Formula  Symmetry  Case  Theory  Minimum optical phonon frequency ω_min at the Γ point (imaginary modes negative) [1/cm]
PtS  P4₂/mmc  at 9 GPa  PBEsol  108.2